First-principles data

Compound & Space group & System & Theory & Remark & Result & measured \\
\hline
TiNbAlC (10$\bar{1}$0) & #186 & - & r2SCAN & - & surface energy 2.14 J/m² & - \\
triclinic CuWO$_4$ & - & - & r2SCAN & - & density 7.74 g/cm³; energy above competing phases 4 meV/atom; cohesive energy 5.67 eV/atom & density 7.79 g/cm³ (distorted wolframite, single crystal, X-ray density, X-ray diffraction) \\
TlCuTiS3 & P21/m & - & r²SCAN+rVV10 & - & lattice thermal conductivity along a at 300 K by the Boltzmann equation in r2SCAN 0.82 W/(m K); lattice thermal conductivity along b at 300 K by the Boltzmann equation in r2SCAN 2.36 W/(m K); lattice thermal conductivity along c at 300 K by the Boltzmann equation in r2SCAN 0.91 W/(m K); free path beyond which half of the heat is carried at 300 K by the Boltzmann equation in r2SCAN 7.2 nm; mean lattice thermal conductivity with one isotope of each element at 300 K by the Boltzmann equation in r2SCAN 1.39 W/(m K); share of the heat-carrying phonons' scattering that is by four-phonon collisions at 300 K by the Boltzmann equation in r2SCAN 19.0 % & - \\
Zr$_3$ZnN & #63 & - & r2SCAN & - & phonon-limited resistivity at 300 K along the best direction in r2SCAN 29.35 μΩ cm & - \\
Pb4SnTeS4 & R3m & - & HSE06 & - & calculated least direct gap 0.71 eV & - \\
La$_3$BiO$_6$ & #14 & - & HSE06 & - & calculated band gap 4.19 eV & - \\
Nb2VC2 & C2/c & (11-1) surface & r2SCAN & - & surface energy 2.35 J/m² & - \\
HfMoZn$_4$ & #216 & - & r2SCAN & - & volume 14.7 Å³ per atom & - \\
Ag$_2$HgGeSe$_2$S$_2$ (110) & #5 & - & r2SCAN & - & surface energy 0.29 J/m² & - \\
Mn$_3$Fe$_3$(PO$_4$)$_4$ (021) & #4 & - & r2SCAN & perhaps lowered by a distortion & surface energy 0.61 J/m² & - \\
CaZn$_3$Se$_4$ & #121 & - & HSE06 & - & formation energy -1.09 eV per atom & - \\
Ho$_5$CuS$_4$ & #87 & temperature: 300 & Boltzmann equation in the hybrid HSE06 & without scattering by electrons; metallic, and in good metals electrons carry most of the heat; the lattice part leaves out scattering by electrons, so may be too high & mean lattice thermal conductivity in HSE06 at 300 K 25.39 W/(m K); lattice thermal conductivity in its worst direction at 300 K by the Boltzmann equation in HSE06 24.21 W/(m K); ratio of the best direction's lattice thermal conductivity to the worst's at 300 K by the Boltzmann equation in HSE06 1.15 & - \\
Cu$_2$Ga$_2$TeS$_3$ & #5 & - & Boltzmann equation in r²SCAN & - & share of the lattice thermal conductivity that is tunnelling between modes at 300 K by the Boltzmann equation in r2SCAN 1.47 %; ratio of the best direction's lattice thermal conductivity to the worst's at 300 K by the Boltzmann equation in r2SCAN 1.24; lattice thermal conductivity in its worst direction at 300 K by the Boltzmann equation in r2SCAN 6.90 W/(m K); mean width of the phonons, as a share of their frequency, in r2SCAN at 300 K 2.6 %; mean lattice thermal conductivity at 300 K by the Boltzmann equation in r2SCAN 7.91 W/(m K) & - \\
MgInGaO$_4$ & #91 & - & r²SCANh & without LO-TO splitting & highest zone-center phonon frequency 707 cm⁻¹ & - \\
BI$_3$ & #176 & - & HSE06 & - & calculated least direct gap 3.69 eV & - \\
Ba2Zr7O16 & R-3 & temperature: 300, grain: 20, mass of: Zr, mass: 178.5 & Boltzmann equation in r²SCAN, with Zr's mass set to 178.5 & - & mean lattice thermal conductivity at 300 K by the Boltzmann equation in r2SCAN, with one element's mass changed 5.16 W/(m K); lattice thermal conductivity in its best direction at 300 K by the Boltzmann equation in r2SCAN, with one element's mass changed 6.35 W/(m K); lattice thermal conductivity in its worst direction at 300 K by the Boltzmann equation in r2SCAN, with one element's mass changed 4.56 W/(m K); ratio of the best direction's lattice thermal conductivity to the worst's at 300 K by the Boltzmann equation in r2SCAN, with one element's mass changed 1.39; mean lattice thermal conductivity with one isotope of each element at 300 K by the Boltzmann equation in r2SCAN, with one element's mass changed 5.19 W/(m K); mean width of the phonons, as a share of their frequency, at 300 K by the Boltzmann equation in r2SCAN, with one element's mass changed 2.50 % & - \\
Mg$_4$CdTe$_5$ & #156 & - & r²SCAN with independent particles and G0W0's gap, where absorption reaches 1 per μm & - & photon energy at which absorption reaches 1 per μm 3.00 eV & - \\
Ta$_2$NbB$_2$ & #127 & - & Ziman's formula (on r²SCAN's electron-phonon coupling, with PBEsol's spin-orbit correction) & - & rise of the phonon-limited resistivity with temperature at 300 K in r2SCAN, with any correction for spin-orbit coupling 0.422 % per K & - \\
CaFeOSe & Pnma & - & r²SCAN, with HSE06's ε∞ & - & static dielectric constant 10.1 & - \\
Na$_2$PbBr$_4$ & #65 & - & HSEsol & - & electronic permittivity 3.34; lowest optical vibration 36 cm⁻¹; top vibration frequency 176.4 cm⁻¹ & - \\
AlTa3O9 & Pmc21 & (102) surface & r2SCAN & perhaps lowered by a distortion & surface energy 0.90 J/m² & - \\
Ca3Bi2Te6 & R-3m & - & Boltzmann equation in the hybrid HSE06+D3 & relaxed again to a volume 8% smaller than its try's & share of the lattice thermal conductivity that is tunnelling between modes at 300 K by the Boltzmann equation in HSE06 6.83 %; mean width of the phonons, as a share of their frequency, in HSE06 at 300 K 1.1 %; mean lattice thermal conductivity at 300 K by the Boltzmann equation in HSE06 2.54 W/(m K) & - \\
V & Im-3m & - & r2SCAN & - & formation energy 0.00 eV per atom & - \\
GeMo$_2$O$_8$ & #13 & - & r2SCAN & - & bulk modulus 130 GPa & - \\
LiMg$_6$ & #148 & - & r2SCAN & - & product of λ and the phonons' mean square energy in r2SCAN, with any correction for spin-orbit coupling 146 meV²; logarithmic mean energy of the phonons that couple in r2SCAN, with any correction for spin-orbit coupling 15.1 meV & - \\
Mg$_3$In$_2$S$_6$ & #146 & - & PBEsol & - & calculated least direct gap 1.55 eV; calculated band gap with spin-orbit coupling 1.54 eV & - \\
RuP$_3$ & #2 & - & a calculation of effective masses (r²SCAN on HSE06's structure, without spin-orbit coupling) & - & holes' distance to the next band at their edge 0.27 eV & - \\
La$_5$CS$_4$ & #12 & - & Meep, on r²SCAN & - & wire-grid extinction ratio at 365 nm 8.1 dB; wire-grid transmittance at 365 nm 76 % & - \\
LaGaTe$_2$ & #166 & - & r2SCAN & - & shear modulus 19 GPa; Young's modulus 47 GPa & - \\
hexagonal TaB$_2$ & - & - & the Boltzmann equation for a metal (r²SCAN, scaled by Ziman's formula, with PBEsol's spin-orbit correction) & - & phonon-limited resistivity at 77 K by Ziman's formula in r2SCAN, with any correction for spin-orbit coupling 2.01 μΩ cm & - \\
SrBi$_2$Nb$_2$O$_9$ & #36 & - & r2SCAN & - & electronic permittivity by r2SCAN 5.54 & - \\
Ca$_3$Al$_3$N$_5$ & #2 & - & HSE06 & - & calculated band gap 3.82 eV & - \\